DFT results

Q: What does r2SCAN give for Ta4RhPt7 (C2)?
A: The V/N is 15.7 Å^3/atom.

Task: estimate the r2SCAN result for Nb3IrB4 (P-6m2).
Answer: net magnetic moment μ 0.00 μB/atom

Q: What does r2SCAN give for NaLa2Zr2Ta3S10 (Cm)?
A: The V/N is 20.7 Å^3/atom.

Task: estimate the r²SCAN, with faces that a learned potential relaxed and DFT didn't result for Ti2WZn (Fm-3m) (face: (1 0 0)).
Answer: 5 nm particle formation energy from slabs optimized with a machine learning potential rather than DFT 0.224 eV per atom

Q: What does an optimally tuned hybrid (PBE-based) give for B5C2N5 (Cm)?
A: The calculated difference between the minimum direct gap and the fundamental gap with the optimally tuned hybrid functional is 0.00 eV, the tuned short-range Fock exchange fraction α is 23.6 % and the Wannier function spread (tuning orbital) is 2.33 Å².

Q: What does r2SCAN give for LiVO2 (Fd-3m) (remark: the magnetic order is undecided)?
A: The max. atomic moment is 1.40 μ_B and the magnetization is 0.00 T.

Task: estimate the r²SCAN+rVV10 result for La3Be2B4(10-11) surface (P-3m1).
Answer: surface formation energy 0.56 J m⁻²

Q: What does HSEsol give for KSr2NClF (P3m1)?
A: The V/N is 21.1 Å^3/atom.